Calculated properties

| crystal | space group | system | functional | remark | result |
|---|---|---|---|---|---|
| initially unpassivated rhodium (111) surface with oxygen adsorbed to an areal density of 16.1 atoms/nm² | - | reaction H2O(g) → O(surface) + H2(g), surface area of 0.75 nm² per cell | rev-vdW-DF2//r²SCAN+rVV10 | r2SCAN+rVV10 missed its lab check; r2SCAN+rVV10's magnetism here may be an artefact | mean ΔE_rxn from zero up to this coverage 1.08 eV |
| 4H-silicon carbide | - | (Cl_{C} + Si_{C}) complex, 4H phase, S = 1/2 center at the C h site and C k site, net charge +2 e, local symmetry close to Cs | PBEsol on HSE06 geometries | - | total net spin on carbon atoms 0.29 electrons; total net spin on chlorine atoms 0.02 electrons; total net spin on silicon atoms 0.69 electrons |
| the gas-phase ligand exchange Al(CH3)2Cl + SiF4 → Al(CH3)ClF + SiF3CH3 | - | - | ωB97M-V//ωB97X-D3(BJ) | not checked against measurements | activation enthalpy at 298 K relative to the separated reactants on the singlet surface 35.8 kJ mol⁻¹ |
| amorphous HfO2 on monolayer WS2 | - | O atom (bonded to 2 Hf at 1.92 to 1.96 Å with an angle of 137°; 4.7 Å from the defect's centre; 6.6 Å into the amorphous HfO2 from the other interface) at an O vacancy (charge 0; 5.2 Å into the amorphous HfO2 from the interface) in a stack | HSE06 ΔSCF on HSE06+D3(BJ) geometries | atoms' shifts narrowly missed their lab check; one small model of the interface | ΔE_B(O 1s) referenced to the average line position inside the a-HfO2 layer without the defect -0.56 eV |
| surface-hydroxylated m-HfO2(-111) (2.3 OH_t and 2.3 OH_br per nm²) | - | I atom (bonded to Ti) of intact adsorbed TiI4, coverage 0.76 × 10¹⁴ cm⁻² | r²SCAN ΔSCF on r²SCAN+rVV10 geometries | its lab check passed, but had no case like this; a bond of the surface opens | I 3d5/2 binding energy (referenced to the vacuum level of the adsorbate-free surface, calibrated to one measured line) 624.56 eV |
| amorphous In-Ga-Zn oxide (In:Ga:Zn = 3:1:1) | - | Ga atom (bonded to 4 O; 2.36 Å from the defect) at interstitial H (charge -1; as a hydroxyl; nearest metals Ga at 2.4 Å, Zn at 2.5 Å, In at 2.6 Å, In at 2.8 Å and In at 2.9 Å) | r²SCAN | such values missed their lab check; a learned potential made the glass; it may ionize in a larger cell; metals trap two of the electrons, and in HSE06 such forms are almost never as stable as charge +1; includes a lasting rearrangement of the glass | ⁷¹Ga C_Q 25.3 MHz; asymmetry η_Q of the quadrupole coupling tensor 0.22 |
| Os-Al compound OsAl | Pm-3m, No. 221 | substrate-free layer, 1.91 nm thick, parallel to the (110) plane, 9 atomic layers thick, [001] transport direction, T = 300 K | PBEsol on rescaled r²SCAN geometries | not checked against measurements | G_ball/W 27.6 G₀/nm; G_ballistic/A 1.12 ×10¹⁵ S/m²; ratio of ballistic conductance per cross-sectional area to that of the bulk 0.886; bulk-normalized conductivity (CRTA, same τ as bulk) 0.687 |
| NbHCl4 + H2 → NbH2Cl3 + HCl (gas-phase protonolysis) | - | - | ωB97M-V//ωB97X-D3(BJ) | this method missed its lab check on activation energies | activation enthalpy at 298 K relative to the separated reactants on the singlet surface 123.5 kJ mol⁻¹ |
| N2 adsorbed on an α-cristobalite SiO2(101) slab carrying 4.9 F per nm² | - | adsorbed as the whole molecule, 0.61 per square nanometre | rev-vdW-DF2//r²SCAN+rVV10 | not checked against measurements | binding energy to the surface (negative if bound) -0.12 eV |
| rutile GeO2 | P42/mnm | F on O's site next to Sb on Ge's site, charge 0, atom: Sb with 5 O at 2.02 to 2.16 Å and 1 F at 2.35 Å, part of the defect | r²SCAN ΔSCF | such values missed their lab check, which had only other elements | Sb 3d XPS chemical shift vs. Sb on the Ge site (q = +1) -2.42 eV; Sb 3d BE shift due to initial-state effects, relative to the Sb-on-Ge defect at q = +1 -2.24 eV; final-state screening term in ΔE_B(Sb 3d) relative to Sb_Ge(q = +1) -0.18 eV |
| short-circuited Mo(110)/wurtzite Al0.67Sc0.33N(0001)/Mo(110) capacitor | - | 8 cation planes thick, ordered alloy with zigzag chains of the rarer cation, bcc Mo strained to fit the film, single domain, with 1/3 O added for each outermost cation at its top interface, polarized away from the top interface | RPBE on r²SCAN+rVV10 geometries | not checked against measurements; an interface reacted | Φ_n(top interface) − Φ_n(stoichiometric top interface) 0.32 eV |
| hafnium disulfide | P-3m1, No. 164 | (10-10) cleavage, 1T, fracture plane between atomic planes 1.05 Å apart, S termination on both cleaved faces | r²SCAN+rVV10 | on a k-mesh that may miss the band edges | calculated electronic band gap (cleaved without relaxation, surfaces far apart) 1.38 eV |
| β-silicon nitride | P6_3/m, No. 176 | point defect Ir_{Si}, Q = 0, S = 1/2, point group ~Cs | r²SCAN on HSE06 geometries | - | total net spin on iridium atoms 0.54 electrons; total net spin on nitrogen atoms 0.40 electrons; total net spin on silicon atoms 0.06 electrons |
| H-saturated Si(100)-2×1 (two H per dimer, one on each Si) | - | band of the N-C stretch of CH2 bonded to C and N (mixed with the rock of CH3 bonded to C; the higher in wavenumber of 2 such; one mode per cell) at the reacting site after the step Si-H* + Hf(NEt2)4 → Si-Hf(NEt2)3* + HNEt2, in-plane cell area of 1.2 nm² | r²SCAN+rVV10 | not checked against measurements; the product may have lower forms | I_IR per cell (E ⊥ surface) 0.2 km/mol |
| Mo(PF3)6 adsorbate on a tetragonal MoSi2(112) slab with Si termination and a pre-existing Mo adlayer of 19.4 atoms nm⁻² | - | in-plane cell area 1.65 nm² | optB88-vdW//rev-vdW-DF2 | the same calculation in rev-vdW-DF2 missed its lab check on clean surfaces; it binds differently on the clean surface | shift in adsorption energy vs. the clean surface (positive if weaker) -0.27 eV |
| (100)-oriented molybdenum with 7.6 × 10¹⁴ sulfur atoms/cm² added to its bare surface | - | recoil ejection of S from the surface, 5.938 eV S recoil perpendicular to and away from the surface, outermost site, 5 S–Mo surface bonds, cell area 0.79 nm², 0 K, one run | r²SCAN molecular dynamics | - | height gained by the sulfur atom after 9 fs 0.52 angstrom; height gained by the sulfur atom after 19.42 fs 1.06 angstrom; height gained by the sulfur atom after 32.62 fs 1.58 angstrom; height gained by the sulfur atom after 47.56 fs 2.02 angstrom; height gained by the sulfur atom after 71.45 fs 2.54 angstrom; height gained by the sulfur atom after 101.17 fs 3.05 angstrom |
| substitutional C on an O site with added H near the amorphous HfO2/amorphous In3GaZn2O8 interface | - | 2.5 Å from interface 1 on the amorphous In3GaZn2O8 side | HSE06 | one site in one model; includes a wider rearrangement of the stack; its depth differs with its charge; not checked against measurements | binding energy with respect to atomic H (positive = exothermic binding), q = +2 → +2 1.78 eV |
| molybdenum phosphide | P-6m2, No. 187 | WC-type phase, under pure shear stress on (0001) along [2-1-10] | PBEsol | - | Cauchy shear stress τ under 1.4% shear deformation 2.57 GPa; Cauchy shear stress τ under 3.5% shear deformation 6.36 GPa; Cauchy shear stress τ under 7% shear deformation 12.3 GPa; Cauchy shear stress τ under 10.5% shear deformation 17.6 GPa; Cauchy shear stress τ under 14% shear deformation 21.9 GPa; Cauchy shear stress τ under 17.5% shear deformation 25.2 GPa |
| amorphous mixed oxide of indium, gallium and zinc in the atomic proportions 1:4:1 | - | O atom (bonded to 1 In, 1 Ga and 1 Zn; 3.39 Å from the defect) at an O vacancy (charge +2; the missing O was bonded to 3 Ga; nearest metals Ga at 1.7 Å, Ga at 2.3 Å, Ga at 2.3 Å, Ga at 3.4 Å and Ga at 3.6 Å) | HSE06 on r²SCAN geometries | such values missed their lab check; a learned potential made the glass | NQCC C_Q for ¹⁷O 5.10 MHz |
| amorphous As2Se3 | - | one CO molecule, at one cell's bottleneck, centred 2.17 Å from the nearest atom of the undisturbed glass, closest contact C to Se 3.07 Å | transition-state theory on r²SCAN+rVV10 | not checked against measurements; a learned potential made the glass; uncertain by an order of magnitude or more; a real film may be far more permeable | log₁₀ gas permeability in mol·m/(m²·s·Pa), that cell, dilute limit, 25 °C -24.1; log₁₀ gas permeability in mol·m/(m²·s·Pa), that cell, dilute limit, 200 °C -20.5; log₁₀ gas permeability in mol·m/(m²·s·Pa), that cell, dilute limit, 400 °C -18.6 |
| Mg3CdTe4 (magnesium cadmium telluride) | P-43m, No. 215 | point defect Ge_{Te}, alloy with an ordered atomic arrangement | r²SCAN+rVV10 with HSE06 band edges | a further charge may be stable | lowest value of q among the stable charge states -2 e |
| hydrolytic Si–N scission mediated by aqueous H2SO4 in a SiF3-NHSiH3 cluster representing silicon nitride | - | 1 M pre-complexed etchant, +3 explicit H2O, associative route | r²SCAN-D4/SMD//B3LYP-D4 | this method missed its lab check | relative free energy ΔG of the adduct IM1 at 25 °C (separated reactants taken as zero) 31.2 kJ mol⁻¹; Gibbs free energy of the second transition state (H transfer) relative to the separated reactants at 25 °C 27.4 kJ mol⁻¹; G_rel of intermediate 2 (adduct, 25 °C, reference: reactants at infinite separation) -7.7 kJ mol⁻¹; Gibbs free energy of TS3 (Si–O bond formation with H transfer) relative to the separated reactants at 25 °C 13.0 kJ mol⁻¹; Gibbs free energy of the third intermediate (adduct) relative to the separated reactants at 25 °C -22.6 kJ mol⁻¹ |
| interstitial Co atom in normal-density a-SiO2 generated by bond switching | - | Fermi level in the centre of the gap | r²SCAN+rVV10 on r²SCAN geometries | not checked against measurements; the glass is a bond-switching model | most stable charge state 1 e |
| a-InZnO (In:Zn = 5:1) | - | O atom (neighbours In at 2.14 Å (which has 6 O), In at 2.15 Å (7 O), In at 2.19 Å (6 O), In at 2.26 Å (5 O)), pristine, quenched model 6 | r²SCAN | not checked against measurements; a learned potential made the glass | initial-state O 1s core-level shift (CLS) from the mean O binding energy in the defect-free film -0.03 eV |
| Al(C2H5)3 adsorbate on the IrAl(110) slab with mixed Al–Ir termination and a pre-existing Cl adlayer of 6.8 atoms/nm² | - | in-plane cell area 1.02 nm² | rev-vdW-DF2 | an adsorbed state may be short-lived; it may split as it lands | nearest-neighbour C_ads–Ir_surf distance 2.21 angstrom; maximum Al-C bond length within the adsorbate 2.47 angstrom; largest C-C bond length inside the adsorbate 1.54 angstrom; d_Al–H of the adsorbed species 2.03 angstrom |
| wurtzite gallium nitride | P6_3mc, No. 186 | (Ca_{Ga} + Sc_{Ga}) complex, charge 0, spin 1/2, about C1 symmetry, nucleus: N with 4 Ga at 1.92 to 1.96 Å, 2.88 Å from the atom with the most spin | PBEsol on HSE06 geometries | - | isotropic hyperfine parameter A_iso of ¹⁴N 2.11 MHz; ¹⁴N anisotropic hyperfine constant b (A∥ = a + 2b) 3.29 MHz; ¹⁴N NQCC 0.25 MHz; net unpaired spin inside the atomic Voronoi polyhedron 0.062 electrons |
| one Ir atom replacing one Si atom 1.5 Å under the Si-terminated (011) face of IrSi | - | shortest axis b, longest axis c | RPBE on rescaled rev-vdW-DF2 geometries | the same calculation in rev-vdW-DF2 missed its lab check on pure metals; a whole plane shifted sideways, so it may depend on the slab's size | substitution energy E_sub (Ir on the Si site, elemental solid reference states) 2.58 eV |
| adsorbed H2 on bare Pd(111) | - | adsorbed as the whole molecule, 0.95 per square nanometre | rev-vdW-DF2 | at best metastable, as a reacted form is lower in r2SCAN+rVV10 | shortest interfacial H-Pd bond, adsorbate H to substrate Pd 1.77 angstrom |
| one H atom on suspended 1H-WSe2 monolayer with a closest-spaced top–bottom pair of Se vacancies | - | - | transition-state theory on r²SCAN+rVV10 | not checked against measurements; only between two bound sites, not for getting free; rough, by a factor of ten or more; no tunnelling | log10 of the hopping rate in 1/s over the barrier through the sheet, from the landing position at 25 °C 3.7; decadic log of the Arrhenius prefactor (s⁻¹) for penetration from where it lands at 25 °C 12.2; log10 of the hopping rate in 1/s over the barrier through the sheet, from the landing position at 400 °C 9.0; decadic log of the Arrhenius prefactor (s⁻¹) for penetration from where it lands at 400 °C 12.7 |
| gaseous SnH(NMe2)2 | - | name: bis(dimethylamido)hydridotin | CCSD(T)//ωB97X-D3(BJ) | not checked against measurements | vertical ionization potential 6.86 eV; adiabatic ionization potential 6.25 eV; E(neutral) − E(anion) with both at the neutral equilibrium geometry 1.37 eV; adiabatic EA 2.09 eV; vertical detachment energy of the anion 2.45 eV |
| gaseous SeO2Cl | - | name: chlorodioxoselenium | binary-encounter-Bethe (BEB) theory on Hartree-Fock orbitals with an ωB97M-V threshold | this method missed its lab check; its ionization threshold is unsure | maximum total ionisation cross section by electron impact 8.19 Å² |
| ligand-exchange pathway from NbF5 + SiCl(CH3)3 to NbClF4 + SiF(CH3)3 in the gas phase | - | - | PBE0-D3(BJ)//ωB97X-D3(BJ) | not checked against measurements | activation enthalpy at 298 K relative to the separated reactants on the singlet surface 46.2 kJ mol⁻¹ |